DFT results

According to DFT (r2SCAN), the As vacancy at the intrinsic stacking fault on (111) in AlAs (space group F-43m) (charge +1) (remark: not checked against measurements) has a dopant segregation energy at the site closest to the fault plane, taken from the side of the polar fault with the lower dopant energy, negative values meaning segregation is favored of -0.004 eV. According to LDA on r²SCAN+rVV10 geometries, Sr_Hf–V_O complex at the 180° (100) domain wall in orthorhombic Pca2_1 HfO2 (with the tetragonal pattern reversed and the polar layers in register, charge 0, defect at (0, 0, 0) and (0.25, -0.25, 0.25) of the non-polar parent's cell, 3-fold O site, one defect per 51 Å² of wall) (remark: not checked against measurements; the wall slides freely from some places) has a defect–wall interaction energy, with attraction counted as positive of 1.193 eV.